crystal; space group; functional; λ at the reflectance dip [nm]; dip reflectance [%]
ZrPdZn11; C2/m, no. 12; r2SCAN; 480; 50
cubic SrMn7O12; -; r2SCAN+U; 440; 13
SrAu4Si2; Cmmm; r2SCAN; 660; 48
Ca4Pt7Ge6; Im-3m, no. 229; r2SCAN; 660; 53
Sc3InS; Pm-3m, no. 221; r2SCAN; 420; 37
FeCuGe; P4/nmm, no. 129; r2SCAN; 550; 50
Ca6AuSb2; P-62m, no. 189; r2SCAN+rVV10; 480; 20
As5Se8; F-43m, no. 216; r2SCAN+rVV10; 600; 38
ScNi2Ag; P4/mmm, no. 123; r2SCAN; 420; 56
pašavaite (Pd3Pb2Te2); -; r2SCAN; 570; 46
Li5Si2As4; C2/m, no. 12; r2SCAN; 700; 21
Y2Rh6B; Fm-3m, no. 225; r2SCAN; 610; 38
Ca2Pt4InGe3; P-4m2; r2SCAN; 390; 31
LaRhHg; Cmcm; r2SCAN; 430; 48
ZrPtAgIn; F-43m, no. 216; r2SCAN; 560; 43
Sc6CuAg5; Immm, no. 71; r2SCAN; 520; 31